When a Sn2MgO3(101) slab (Pnma) is calculated with r²SCAN, the surface energy σ is 0.51 J m⁻².

We ran r²SCAN+rVV10 on a magnesium indium sulfide(211) slab (P4122) and found that its surface energy σ is 0.71 J m⁻².

When the (001) surface of Ta3Pd2 (I4/mmm) is calculated with r²SCAN+rVV10, the surface energy σ is 2.18 J m⁻².

We ran r²SCAN+rVV10 on a rubidium disulfide(10-10) slab (P-62m) and found that its surface energy σ is 0.40 J m⁻².

We ran r²SCAN on the (11-20) surface of Sc4Ni3Ga (R-3m) (no spin) and found that its surface energy σ is 1.36 J m⁻².

We ran r²SCAN+rVV10 on a BaSnP2O8(001) slab (C2/m) and found that its surface energy σ is 0.92 J m⁻².

We ran r²SCAN on a ZrSi2O6(111) slab (C2/c) and found that its surface energy σ is 1.24 J m⁻².

When a monoclinic dinitrogen tetroxide(111) slab is calculated with r²SCAN+rVV10, the surface energy σ is 0.14 J m⁻².

We ran r²SCAN on an InAgSeS(101) slab (I212121) and found that its surface energy σ is 0.38 J m⁻².

We ran r²SCAN on a Nb2ScO6(010) slab (P21/c) and found that its surface energy σ is 0.97 J m⁻².

When the (130) surface of K3BrCl2 (Immm) is calculated with r²SCAN+rVV10, the surface energy σ is 0.20 J m⁻².

When a Ga2Fe5Si(101) slab (I4/mmm) is calculated with r²SCAN, the surface energy σ is 1.79 J m⁻².

We ran r²SCAN on a HgMg3Te4(001) slab (I-42m) and found that its surface energy σ is 0.46 J m⁻².

We ran r²SCAN+rVV10 on the (150) surface of Hf2CuGe4 (Cmcm) and found that its surface energy σ is 1.79 J m⁻².

When the (001) surface of RbCd4P3 (P4/mmm) is calculated with r²SCAN+rVV10, the surface energy σ is 0.34 J m⁻².

We ran r²SCAN on a Zn3Ag2Ca(20-21) slab (P6/mmm) and found that its surface energy σ is 0.99 J m⁻².

We ran r²SCAN on an Al4W2Ca(211) slab (I4/mmm) and found that its surface energy σ is 1.90 J m⁻².

We ran r²SCAN on the (100) surface of Ba3SrO4 (Pm-3m) and found that its surface energy σ is 0.41 J m⁻².

When a BeCd3Te4(001) slab (I-42m) is calculated with r²SCAN, the surface energy σ is 0.39 J m⁻².

When a Ga3AsTe2Se(001) slab (Cm) is calculated with r²SCAN+rVV10 (remark: may be polar), the surface energy σ is 0.57 J m⁻².

When the (221) surface of pyrite-type PbO2 (Pa-3) is calculated with r²SCAN, the surface energy σ is 0.85 J m⁻².

We ran r²SCAN on an Ir3NiSi2(100) slab (P-4m2) (spin polarisation off) and found that its surface energy σ is 2.18 J m⁻².

When a HgRhHf4(001) slab (P4/mmm) is calculated with r²SCAN, the surface energy σ is 1.46 J m⁻².

When a TiGeO3(0001) slab (R-3) is calculated with r²SCAN+rVV10, the surface energy σ is 0.14 J m⁻².

We ran r²SCAN on a MnMo5(113) slab (P4/mmm) and found that its surface energy σ is 3.02 J m⁻².

We ran r²SCAN+rVV10 on a tribromofluoromethane(111) slab (Pnma) and found that its surface energy σ is 0.11 J m⁻².

We ran r²SCAN on a Zn2PdCa2(013) slab (Immm) and found that its surface energy σ is 0.77 J m⁻².

When the (010) surface of Cu2CdSiTe2S2 (Fmm2) is calculated with r²SCAN+rVV10, the surface energy σ is 0.65 J m⁻².

We ran r²SCAN+rVV10 on a LiSiB(10-10) slab (P63mc) and found that its surface energy σ is 1.44 J m⁻².

We ran r²SCAN on a VBiSrO5(100) slab (P-1) and found that its surface energy σ is 0.53 J m⁻².

When the (110) surface of Mg2ZrIn3 (P4/mmm) is calculated with r²SCAN, the surface energy σ is 0.84 J m⁻².

We ran r²SCAN on an Ag3Pd4(10-17) slab (R-3m) and found that its surface energy σ is 1.26 J m⁻².